Relaxed structures from a DFT study of interstitial H near the interface of amorphous HfO2 on monolayer WS2

They can include metastable forms and reference structures, such as a clean host or a free molecule. Learned potentials proposed many of the starting structures, and made any amorphous part.

A periodic cell (H9Hf46O96S32W16, charge +1), relaxed in HSE06+D3(BJ):
199
Lattice="12.6808 0 0 0 10.9819 0 0 0 19.6542" pbc="T T T"
S 4.34 1.372 1.546
S 7.516 1.372 1.548
S 5.929 4.111 1.538
S 10.691 6.846 1.54
S 1.184 6.851 1.532
S 4.336 6.87 1.548
S 7.519 6.869 1.534
S 2.769 9.618 1.533
S 12.277 9.619 1.534
S 1.176 1.372 1.551
S 10.689 1.381 1.581
S 2.755 4.107 1.557
S 9.115 4.108 1.56
S 12.278 4.108 1.552
S 5.927 9.619 1.559
S 9.087 9.639 1.578
W 2.758 0.458 3.101
W 5.926 0.462 3.102
W 9.09 0.469 3.118
W 12.281 0.452 3.104
W 1.178 3.196 3.113
W 4.348 3.2 3.096
W 7.513 3.205 3.093
W 10.697 3.214 3.121
W 2.765 5.944 3.093
W 5.932 5.949 3.082
W 9.098 5.95 3.089
W 12.283 5.946 3.091
W 1.186 8.685 3.073
W 4.344 8.697 3.095
W 7.503 8.689 3.096
W 10.695 8.685 3.075
S 5.931 4.127 4.637
S 1.19 6.865 4.638
S 4.353 6.862 4.637
S 7.511 6.862 4.637
S 10.683 6.861 4.627
S 2.756 9.6 4.64
S 9.102 9.58 4.616
S 12.287 9.582 4.614
S 1.172 1.358 4.655
S 4.342 1.373 4.652
S 7.498 1.384 4.66
S 10.685 1.369 4.66
S 2.775 4.12 4.652
S 9.093 4.129 4.652
S 12.285 4.136 4.659
S 5.926 9.608 4.656
H 9.021 10.105 6.708
H 11.283 7.431 6.951
H 9.005 3.392 7.147
O 2.507 2.044 7.228
O 12.055 2.572 7.341
O 11.896 10.671 7.267
O 12.149 7.522 7.357
O 9.159 10.771 7.387
H 6.32 5.411 7.459
Hf 10.719 1.198 7.56
O 1.615 4.768 7.626
O 6.761 6.268 7.569
O 3.653 6.605 7.68
O 5.353 3.878 7.828
O 4.325 9.807 7.831
O 8.951 2.81 7.918
O 1.919 9.796 7.958
Hf 3.117 0.537 8.324
O 5.202 1.093 8.276
Hf 1.045 2.86 8.326
Hf 3.613 4.713 8.305
O 11.024 5.016 8.33
Hf 12.662 9.297 8.39
O 7.592 8.968 8.508
Hf 0.123 5.831 8.567
Hf 3.256 8.24 8.614
Hf 6.615 2.59 8.678
Hf 6.003 10.206 8.85
O 1.296 7.537 9.057
O 7.521 0.664 9.289
O 1.069 1.129 9.303
Hf 7.239 7.033 9.264
O 10.734 8.828 9.427
Hf 9.133 10.04 9.429
O 10.475 0.714 9.463
O 9.139 6.428 9.451
O 2.978 3.188 9.604
O 7.525 4.375 9.589
Hf 9.649 4.409 9.601
O 5.329 8.075 9.559
O 0.555 4.251 9.866
O 3.765 5.491 10.203
O 3.184 0.183 10.334
O 0.447 9.729 10.348
O 12.243 6.538 10.477
O 5.99 2.532 10.553
O 11.126 3.182 10.594
O 3.084 8.291 10.725
O 5.811 10.541 10.787
O 8.491 8.519 10.882
Hf 10.259 7.337 10.961
O 8.57 2.627 11.066
O 6.521 6.201 11.094
Hf 1.192 0.525 11.183
Hf 4.651 6.983 11.249
Hf 0.898 7.977 11.164
Hf 10.325 1.565 11.341
Hf 7.13 1.043 11.439
O 10.296 5.33 11.383
O 8.913 10.904 11.354
Hf 3.038 3.936 11.481
Hf 6.91 4.144 11.58
Hf 12.24 4.65 11.629
Hf 4.066 10.191 11.861
O 1.567 5.311 11.975
O 1.837 2.271 12.122
O 12.063 0.758 12.228
O 11.672 8.268 12.154
O 4.967 4.168 12.339
O 5.217 8.57 12.506
O 2.093 10.209 12.471
Hf 8.313 9.283 12.779
O 4.581 0.653 13.033
O 9.335 7.383 13.031
O 1.592 7.834 12.993
O 6.924 2.413 13.094
O 8.254 4.669 13.095
O 3.812 6.462 13.087
O 7.154 10.84 13.192
O 9.849 1.706 13.329
O 12.36 3.576 13.395
O 12.247 6.146 13.646
O 9.973 9.798 13.627
O 2.856 3.974 13.722
Hf 1.862 6.018 13.949
Hf 11.218 0.347 14.145
Hf 1.368 2.57 14.145
Hf 11.135 7.939 14.1
O 6.104 5.931 14.214
Hf 8.599 3.014 14.336
Hf 5.006 7.658 14.307
Hf 1.67 9.412 14.348
Hf 5.941 0.927 14.421
Hf 4.721 4.435 14.449
Hf 8.129 6.287 14.422
O 7.223 8.306 14.405
O 12.333 9.589 14.518
O 1.748 0.504 14.681
O 3.628 9.103 14.826
O 4.834 2.493 15.185
Hf 11.647 4.826 15.172
O 10.057 6.222 15.2
O 1.016 4.55 15.341
O 1.489 7.494 15.321
O 12.473 1.71 15.368
O 3.562 5.852 15.442
O 10.27 3.319 15.47
O 7.554 1.805 15.604
O 7.923 4.583 15.585
O 5.72 10.373 15.693
O 10.153 0.616 15.791
O 10.233 8.751 16.035
O 2.287 2.532 16.124
O 5.295 7.801 16.327
O 12.079 6.625 16.377
Hf 7.008 8.931 16.494
O 5.385 4.531 16.619
O 7.982 7.073 16.626
Hf 1.289 0.666 16.711
O 1.713 9.62 16.654
Hf 3.931 9.504 16.836
Hf 11.261 2.144 17.015
Hf 4.26 2.37 17.128
O 11.905 4.117 17.166
Hf 10.296 7.11 17.2
Hf 1.101 7.627 17.222
O 3.346 0.495 17.329
Hf 1.295 3.924 17.296
O 8.069 10.433 17.346
O 12.064 0.047 17.427
Hf 7.282 5.11 17.387
Hf 3.927 5.898 17.442
Hf 10.187 10.336 17.356
Hf 7.732 1.572 17.57
O 1.794 5.834 17.828
O 3.171 7.854 17.775
O 5.81 1.523 17.997
O 0.545 2.17 17.991
O 3.332 3.92 18.045
O 5.655 9.398 18.138
O 9.755 1.349 18.168
O 7.793 3.441 18.194
O 9.25 5.645 18.261
O 12.043 8.014 18.322
O 5.735 6.117 18.546
O 9.663 8.619 18.58
H 5.855 10.244 18.554
H 9.614 4.897 18.741
H 5.856 6.916 19.063
H 11.926 8.503 19.141
H 8.841 8.599 19.068

A periodic cell (H9Hf46O96S32W16, charge +1), relaxed in HSE06+D3(BJ):
199
Lattice="12.6808 0 0 0 10.9819 0 0 0 19.6542" pbc="T T T"
S 5.916 4.042 1.545
S 1.173 6.795 1.545
S 7.509 6.802 1.544
S 10.687 6.792 1.543
S 1.155 1.292 1.614
S 4.326 1.3 1.565
S 7.504 1.302 1.556
S 10.686 1.308 1.596
S 2.741 4.035 1.571
S 9.107 4.041 1.561
S 12.275 4.039 1.566
S 4.324 6.803 1.558
S 5.916 9.547 1.571
S 2.758 9.553 1.557
S 9.088 9.562 1.593
S 12.27 9.555 1.55
W 2.755 0.385 3.132
W 5.917 0.392 3.115
W 9.081 0.403 3.126
W 12.261 0.374 3.141
W 1.168 3.135 3.142
W 4.338 3.132 3.111
W 7.504 3.138 3.096
W 10.688 3.149 3.128
W 2.754 5.877 3.103
W 5.923 5.88 3.09
W 9.091 5.884 3.091
W 12.273 5.881 3.099
W 1.173 8.623 3.097
W 4.335 8.627 3.112
W 7.494 8.619 3.107
W 10.695 8.619 3.095
S 5.926 4.059 4.645
S 4.346 6.789 4.648
S 7.505 6.79 4.644
S 10.674 6.789 4.638
S 9.093 9.515 4.629
S 12.276 9.509 4.649
S 1.162 1.291 4.684
S 4.34 1.308 4.673
S 7.49 1.319 4.667
S 10.664 1.312 4.675
S 2.77 4.058 4.67
S 9.082 4.066 4.654
S 12.269 4.078 4.672
S 1.179 6.794 4.651
S 2.751 9.526 4.666
S 5.919 9.538 4.67
H 9.005 10.145 6.699
H 11.259 7.472 6.983
H 9.005 3.435 7.143
O 2.485 2.086 7.228
O 12.048 2.612 7.342
O 11.893 10.708 7.274
O 12.133 7.562 7.371
O 9.149 10.815 7.371
H 6.289 5.463 7.459
Hf 10.713 1.235 7.554
O 1.597 4.811 7.627
O 6.721 6.325 7.565
O 3.631 6.662 7.665
O 5.328 3.933 7.817
O 4.304 9.851 7.822
O 8.946 2.855 7.916
O 1.904 9.832 7.964
Hf 3.095 0.576 8.322
O 5.173 1.142 8.266
Hf 1.035 2.904 8.334
Hf 3.594 4.773 8.305
O 11.015 5.055 8.339
Hf 12.651 9.338 8.41
O 7.564 9.024 8.491
Hf 0.11 5.875 8.573
Hf 3.247 8.283 8.626
Hf 6.589 2.64 8.665
Hf 5.976 10.26 8.846
O 1.29 7.575 9.068
O 7.494 0.719 9.268
O 1.059 1.168 9.302
Hf 7.21 7.095 9.254
O 9.112 6.473 9.436
O 10.708 8.881 9.421
Hf 9.102 10.096 9.417
O 10.456 0.758 9.454
O 2.966 3.252 9.605
O 7.501 4.417 9.572
Hf 9.624 4.454 9.6
O 5.304 8.134 9.563
O 0.56 4.298 9.891
O 3.717 5.576 10.195
O 3.172 0.226 10.332
O 0.447 9.759 10.364
O 5.961 2.584 10.536
O 12.222 6.583 10.469
O 11.107 3.232 10.593
O 3.068 8.342 10.749
O 5.789 10.598 10.784
Hf 10.231 7.39 10.935
O 8.459 8.573 10.866
O 8.547 2.681 11.061
O 6.497 6.254 11.069
Hf 1.19 0.576 11.187
Hf 0.898 8.001 11.181
Hf 10.293 1.613 11.324
Hf 4.634 7.032 11.273
O 8.871 10.965 11.329
Hf 7.096 1.101 11.432
O 10.28 5.386 11.376
Hf 2.985 4.025 11.478
Hf 6.867 4.204 11.56
Hf 12.214 4.701 11.631
Hf 4.046 10.232 11.865
O 1.522 5.428 11.995
O 1.814 2.342 12.119
O 11.663 8.295 12.13
O 12.049 0.819 12.188
O 4.919 4.245 12.312
O 5.22 8.63 12.51
O 2.079 10.273 12.489
Hf 8.274 9.338 12.767
O 8.226 4.727 13.044
O 9.304 7.439 13.007
O 1.558 7.912 13.04
O 4.562 0.679 13.053
O 6.878 2.474 13.075
O 3.791 6.545 13.098
O 7.142 10.911 13.187
O 9.845 1.765 13.326
O 12.356 3.655 13.412
O 9.973 9.873 13.519
O 2.819 4.066 13.721
O 12.228 6.21 13.736
Hf 1.827 6.11 13.988
Hf 11.069 8.02 14.047
Hf 11.23 0.401 14.095
Hf 1.354 2.646 14.154
O 6.092 5.992 14.163
Hf 8.545 3.071 14.266
Hf 5.019 7.731 14.329
Hf 5.92 0.946 14.445
Hf 4.693 4.522 14.445
Hf 8.117 6.337 14.42
O 7.214 8.35 14.408
Hf 1.632 9.491 14.381
O 12.287 9.658 14.518
O 1.749 0.587 14.665
O 3.571 9.097 14.848
O 4.828 2.559 15.176
Hf 11.66 4.869 15.23
O 10.101 6.278 15.181
O 12.46 1.768 15.36
O 1.015 4.64 15.387
O 3.524 5.966 15.433
O 1.269 7.567 15.389
O 10.237 3.389 15.455
O 7.919 4.599 15.521
O 7.564 1.827 15.559
O 5.734 10.343 15.665
O 10.216 0.518 15.786
O 10.063 8.747 15.901
O 2.263 2.631 16.124
O 5.269 7.811 16.37
O 5.4 4.644 16.538
O 7.928 7.007 16.523
Hf 7.077 8.932 16.549
O 1.659 9.733 16.628
Hf 1.318 0.754 16.703
O 12.042 6.333 16.752
Hf 3.941 9.562 16.833
Hf 11.028 2.119 16.909
Hf 4.246 2.46 17.114
O 3.407 0.546 17.22
Hf 10.259 7.161 17.164
O 8.136 10.487 17.174
O 12.054 3.788 17.318
Hf 7.284 5.102 17.343
Hf 0.926 7.754 17.28
Hf 1.372 4.078 17.351
Hf 3.95 6.09 17.421
Hf 10.342 10.216 17.373
Hf 7.71 1.529 17.526
O 12.119 0.42 17.555
O 3.095 7.995 17.8
O 11.774 8.592 17.846
O 1.804 5.965 17.867
O 5.791 1.595 17.981
O 3.413 4.095 17.991
O 7.884 3.422 18.088
O 5.681 9.46 18.132
O 9.704 1.264 18.177
O 9.245 5.675 18.239
O 1.37 2.184 18.347
O 9.226 8.579 18.374
O 5.773 6.115 18.549
H 5.861 10.304 18.561
H 9.617 4.925 18.709
H 0.938 1.937 19.169
H 5.963 6.835 19.153
H 9.172 8.51 19.329

A periodic cell (H9Hf46O96S32W16, net moment 1 μB), relaxed in HSE06+D3(BJ):
199
Lattice="12.6808 0 0 0 10.9819 0 0 0 19.6542" pbc="T T T"
H 1.332 5.745 0.4
S 1.298 6.729 1.393
S 7.619 1.364 1.529
S 6.035 4.104 1.528
S 9.223 4.095 1.528
S 12.39 4.075 1.528
S 4.451 6.878 1.544
S 7.62 6.859 1.512
S 10.798 6.852 1.494
S 9.219 9.623 1.542
S 12.42 9.611 1.527
S 1.293 1.358 1.554
S 4.448 1.363 1.55
S 10.809 1.366 1.557
S 2.877 4.079 1.554
S 2.869 9.614 1.554
S 6.031 9.614 1.552
W 12.392 5.927 3.039
W 10.825 8.679 3.047
W 12.388 0.445 3.102
W 2.874 0.458 3.116
W 6.04 0.455 3.097
W 9.205 0.461 3.086
W 1.288 3.187 3.107
W 4.465 3.192 3.1
W 7.626 3.199 3.072
W 10.804 3.202 3.096
W 2.874 5.929 3.065
W 6.043 5.943 3.071
W 9.211 5.942 3.052
W 1.296 8.729 3.138
W 4.453 8.694 3.099
W 7.621 8.682 3.071
S 7.622 1.378 4.639
S 10.782 1.367 4.643
S 2.883 4.123 4.647
S 6.054 4.124 4.63
S 9.207 4.129 4.625
S 12.387 4.139 4.634
S 4.46 6.85 4.626
S 10.799 6.85 4.585
S 1.288 6.85 4.6
S 7.633 6.856 4.613
S 6.053 9.598 4.646
S 9.225 9.572 4.584
S 12.372 9.594 4.636
S 1.274 1.36 4.655
S 4.465 1.373 4.66
S 2.887 9.612 4.674
H 9.031 10.119 6.692
H 11.272 7.445 6.954
O 2.479 2.046 7.239
H 9.002 3.417 7.156
O 11.883 10.678 7.288
O 12.045 2.587 7.351
O 12.135 7.53 7.366
O 9.141 10.791 7.368
H 6.29 5.444 7.46
Hf 10.71 1.211 7.564
O 1.589 4.778 7.633
O 6.717 6.306 7.573
O 3.626 6.633 7.662
O 5.319 3.899 7.817
O 4.295 9.81 7.842
O 8.935 2.828 7.921
O 1.894 9.791 7.975
Hf 3.082 0.534 8.333
O 5.16 1.107 8.274
Hf 1.033 2.871 8.347
Hf 3.587 4.745 8.303
O 10.995 5.021 8.352
Hf 12.641 9.3 8.418
O 7.55 8.993 8.504
Hf 0.093 5.837 8.578
Hf 3.239 8.24 8.648
Hf 6.576 2.607 8.679
Hf 5.966 10.23 8.862
O 1.279 7.533 9.076
O 7.486 0.689 9.268
O 1.047 1.134 9.315
Hf 7.192 7.063 9.277
O 10.694 8.851 9.423
Hf 9.092 10.066 9.422
O 10.449 0.731 9.46
O 9.093 6.44 9.453
O 2.956 3.223 9.602
O 7.479 4.391 9.585
Hf 9.605 4.417 9.62
O 5.287 8.094 9.589
O 0.549 4.269 9.897
O 3.71 5.548 10.193
O 3.16 0.189 10.338
O 0.435 9.72 10.371
O 5.946 2.55 10.546
O 12.192 6.556 10.465
O 11.096 3.204 10.602
O 3.051 8.296 10.77
O 5.782 10.577 10.795
O 8.446 8.548 10.872
Hf 10.211 7.359 10.953
O 8.544 2.651 11.052
O 6.485 6.226 11.098
Hf 1.168 0.536 11.204
Hf 0.873 7.958 11.191
Hf 10.298 1.578 11.343
Hf 4.612 6.987 11.312
O 8.868 10.934 11.333
Hf 7.096 1.074 11.448
O 10.257 5.353 11.39
Hf 2.962 3.994 11.476
Hf 6.85 4.166 11.579
Hf 12.197 4.681 11.645
Hf 4.036 10.204 11.876
O 1.519 5.412 11.982
O 1.802 2.308 12.115
O 11.637 8.27 12.142
O 12.042 0.779 12.215
O 4.897 4.248 12.316
O 5.218 8.609 12.506
O 2.072 10.246 12.501
Hf 8.274 9.309 12.783
O 9.284 7.409 13.012
O 1.527 7.886 13.042
O 4.554 0.643 13.064
O 6.867 2.44 13.068
O 8.196 4.692 13.063
O 3.775 6.547 13.161
O 7.136 10.88 13.197
O 9.816 1.708 13.323
O 12.318 3.596 13.382
O 9.965 9.842 13.543
O 2.799 4.032 13.702
O 12.205 6.166 13.673
Hf 1.8 6.078 13.998
Hf 11.066 7.958 14.072
Hf 11.194 0.374 14.153
Hf 1.337 2.609 14.155
O 6.038 5.972 14.222
Hf 8.551 3.034 14.305
Hf 5.038 7.76 14.35
Hf 8.072 6.303 14.423
O 7.197 8.329 14.412
Hf 1.621 9.457 14.394
Hf 5.914 0.911 14.463
Hf 4.655 4.487 14.463
O 12.268 9.6 14.552
O 1.718 0.549 14.683
O 3.573 9.109 14.855
O 4.809 2.522 15.16
Hf 11.584 4.798 15.189
O 10.019 6.198 15.156
O 0.958 4.57 15.336
O 12.458 1.775 15.362
O 1.372 7.543 15.386
O 10.205 3.292 15.473
O 7.838 4.553 15.538
O 3.447 5.836 15.495
O 7.54 1.807 15.56
O 5.722 10.314 15.684
O 10.204 0.553 15.829
O 9.976 8.723 15.9
O 2.284 2.601 16.121
O 5.252 7.816 16.382
O 12.008 6.54 16.452
O 7.869 6.962 16.506
O 5.308 4.53 16.619
Hf 7.077 8.919 16.603
Hf 1.303 0.733 16.727
O 1.666 9.681 16.655
Hf 3.906 9.517 16.864
Hf 11.242 2.1 17.05
Hf 4.252 2.469 17.118
Hf 10.202 7.131 17.135
O 11.851 4.088 17.172
O 8.095 10.53 17.187
O 3.358 0.544 17.314
Hf 1.246 3.99 17.3
Hf 0.849 7.739 17.254
O 12.09 0.144 17.427
Hf 7.225 5.089 17.353
Hf 10.283 10.197 17.369
Hf 7.763 1.568 17.526
Hf 3.831 5.997 17.46
O 3.074 7.917 17.816
O 5.818 1.586 17.94
O 1.642 5.928 17.895
O 11.652 8.471 17.95
O 0.575 2.226 18.023
O 3.267 4.013 18.059
O 9.761 1.291 18.204
O 7.838 3.45 18.159
O 9.191 5.672 18.246
O 5.659 9.46 18.16
O 9.027 8.534 18.293
O 5.687 6.096 18.54
H 5.841 10.329 18.535
H 9.562 4.886 18.654
H 5.848 6.87 19.085
H 8.935 8.42 19.239

A periodic cell (H9Hf46O96S32W16, charge -1), relaxed in HSE06+D3(BJ):
199
Lattice="12.6808 0 0 0 10.9819 0 0 0 19.6542" pbc="T T T"
S 1.297 1.229 1.547
S 4.45 1.231 1.544
S 7.627 1.231 1.522
S 6.036 3.978 1.528
S 9.235 3.972 1.527
S 12.411 3.973 1.538
S 1.31 6.722 1.532
S 7.628 6.725 1.521
S 10.822 6.718 1.514
S 2.879 9.469 1.532
S 9.229 9.482 1.545
S 12.415 9.473 1.51
S 10.822 1.233 1.553
S 2.872 3.975 1.565
S 4.441 6.73 1.562
S 6.037 9.47 1.552
W 2.875 0.312 3.102
W 6.045 0.319 3.089
W 9.213 0.328 3.082
W 12.4 0.302 3.097
W 1.296 3.055 3.112
W 4.466 3.061 3.098
W 7.633 3.067 3.065
W 10.817 3.075 3.09
W 2.876 5.806 3.112
W 6.051 5.809 3.08
W 9.22 5.812 3.062
W 12.406 5.809 3.081
W 1.299 8.547 3.076
W 7.628 8.548 3.079
W 4.46 8.557 3.103
W 10.832 8.551 3.061
S 4.465 1.229 4.648
S 7.626 1.246 4.629
S 10.795 1.236 4.633
S 6.062 3.981 4.628
S 9.215 3.99 4.621
S 12.394 3.996 4.642
S 1.294 6.727 4.649
S 4.477 6.722 4.646
S 7.642 6.722 4.622
S 10.801 6.722 4.607
S 9.23 9.449 4.594
S 12.402 9.447 4.623
S 2.871 9.46 4.647
S 6.056 9.47 4.647
S 1.285 1.216 4.65
S 2.89 3.975 4.661
H 9.027 10.104 6.687
H 11.253 7.447 6.982
H 8.999 3.415 7.157
O 2.464 2.043 7.251
O 11.895 10.662 7.29
O 12.046 2.578 7.366
O 12.12 7.527 7.386
O 9.145 10.781 7.357
H 6.281 5.454 7.471
Hf 10.719 1.193 7.554
O 1.58 4.775 7.638
O 6.706 6.319 7.58
O 3.615 6.641 7.657
O 5.312 3.909 7.819
O 4.288 9.815 7.844
O 8.925 2.829 7.923
O 1.892 9.791 7.991
Hf 3.075 0.533 8.346
O 5.151 1.116 8.279
Hf 3.579 4.755 8.308
Hf 1.032 2.869 8.369
O 10.993 5.01 8.364
Hf 12.642 9.294 8.445
O 7.541 9.002 8.498
Hf 0.086 5.836 8.587
Hf 6.573 2.617 8.679
Hf 3.238 8.241 8.66
Hf 5.957 10.237 8.868
O 1.278 7.53 9.079
O 7.481 0.698 9.257
O 1.05 1.133 9.335
Hf 7.187 7.075 9.285
O 10.689 8.865 9.43
Hf 9.081 10.077 9.419
O 10.449 0.734 9.451
O 9.088 6.444 9.457
O 2.953 3.24 9.611
O 7.469 4.405 9.585
Hf 9.595 4.417 9.636
O 5.279 8.105 9.59
O 0.563 4.28 9.922
O 3.691 5.576 10.186
O 3.166 0.188 10.348
O 0.447 9.71 10.395
O 5.941 2.563 10.543
O 12.175 6.566 10.459
O 11.1 3.214 10.61
O 3.044 8.299 10.782
O 5.788 10.585 10.799
O 8.436 8.563 10.862
O 8.549 2.664 11.03
Hf 10.204 7.37 10.959
O 6.48 6.242 11.098
Hf 1.176 0.538 11.232
Hf 0.878 7.935 11.213
Hf 10.3 1.585 11.339
Hf 4.603 6.996 11.327
O 8.861 10.953 11.321
Hf 7.089 1.092 11.45
O 10.253 5.362 11.4
Hf 2.922 4.037 11.484
Hf 6.833 4.183 11.581
Hf 12.191 4.697 11.661
Hf 4.038 10.222 11.901
O 1.497 5.482 11.987
O 1.792 2.332 12.122
O 11.636 8.268 12.146
O 12.042 0.791 12.213
O 4.873 4.283 12.299
O 5.231 8.626 12.493
O 2.09 10.278 12.535
Hf 8.275 9.335 12.776
O 4.588 0.689 13.036
O 8.196 4.716 13.044
O 9.281 7.434 12.993
O 6.873 2.478 13.053
O 1.508 7.927 13.069
O 3.761 6.585 13.165
O 7.155 10.917 13.203
O 9.827 1.741 13.314
O 12.324 3.636 13.391
O 9.975 9.876 13.513
O 2.783 4.069 13.702
O 12.206 6.213 13.721
Hf 1.788 6.139 14.057
Hf 11.052 7.992 14.076
Hf 11.204 0.404 14.162
Hf 1.33 2.641 14.175
O 6.034 5.989 14.198
Hf 8.565 3.072 14.298
Hf 5.05 7.79 14.348
Hf 8.065 6.327 14.403
O 7.2 8.353 14.379
Hf 5.923 0.954 14.466
Hf 4.642 4.514 14.463
Hf 1.618 9.459 14.45
O 12.247 9.619 14.579
O 1.697 0.572 14.702
O 3.602 9.163 14.834
O 10.011 6.245 15.141
O 4.793 2.548 15.152
Hf 11.582 4.86 15.242
O 12.447 1.817 15.359
O 0.953 4.603 15.363
O 1.407 7.574 15.441
O 10.206 3.347 15.476
O 7.831 4.579 15.523
O 3.465 5.864 15.494
O 7.537 1.864 15.55
O 5.747 10.378 15.686
O 10.186 0.607 15.811
O 9.834 8.775 15.871
O 2.273 2.63 16.131
O 5.323 7.885 16.346
O 11.957 6.59 16.533
O 7.854 6.962 16.465
O 5.297 4.542 16.619
Hf 7.128 8.955 16.593
Hf 1.301 0.751 16.747
O 1.677 9.711 16.662
Hf 3.939 9.543 16.859
Hf 11.244 2.13 17.055
Hf 4.243 2.489 17.121
Hf 10.118 7.184 17.125
O 11.851 4.114 17.202
O 8.086 10.62 17.181
O 3.36 0.576 17.326
Hf 1.245 4.019 17.329
Hf 7.198 5.125 17.338
O 12.066 0.176 17.403
Hf 0.806 7.808 17.408
Hf 10.234 10.239 17.351
Hf 7.759 1.632 17.521
Hf 3.8 6.012 17.472
O 3.185 7.927 17.764
O 1.664 5.951 17.863
O 11.443 8.567 17.926
O 5.819 1.627 17.951
O 0.568 2.242 18.041
O 3.262 4.007 18.086
O 9.751 1.353 18.206
O 7.821 3.507 18.176
O 8.812 8.554 18.232
O 5.694 9.509 18.151
O 9.151 5.721 18.262
O 5.68 6.146 18.528
H 5.876 10.391 18.495
H 9.524 4.936 18.668
H 5.834 6.963 19.008
H 1.064 8.409 19.221
H 8.677 8.492 19.178
